DFT results

When a free-standing (001) film of 6 cation layers cut from polar orthorhombic (Pca21) Hf0.5Zr0.5O2 (polar axis c, Hf and Zr in alternate planes, with 1 × (OH⁻ added on the positive face and H⁺ added on the negative face) per 26 Å² cell) is calculated with one-shot HSE06 on r²SCAN+rVV10 orbitals and geometries (remark: not checked against measurements; sensitive to the arrangement of H; the k-mesh can miss a band edge), the ionisation energy (polarization's positive face) is 7.26 eV, the ionisation energy (polarization's negative face) is 7.12 eV, the electron affinity (polarization's positive face) is 2.19 eV, the electron affinity (polarization's negative face) is 2.05 eV and the calculated band gap (counting any surface states) is 5.1 eV.
We ran one-shot HSE06 on r²SCAN+rVV10 orbitals and geometries on a free-standing (101) film of 3 cation layers cut from monoclinic (P21/c) ZrO2 (bare) (remark: not checked against measurements; it may have no barrier to the lower form; only metastable; the k-mesh can miss a band edge) and found that its ionisation energy (mean of both faces) is 7.69 eV, its electron affinity (mean of both faces) is 2.58 eV and its calculated band gap (counting any surface states) is 5.1 eV.
When an unsupported 8-cation-layer HfO₂ (-111) slab cleaved from the monoclinic P21/c phase (with 4 × (O replaced by 2 F) on each face per 44 Å² cell) is calculated with r²SCAN+rVV10 (remark: not checked against measurements; the k-mesh can miss a band edge), the ionisation energy (mean of both faces) is 9.98 eV, the electron affinity (mean of both faces) is 5.38 eV and the calculated band gap (counting any surface states) is 4.6 eV.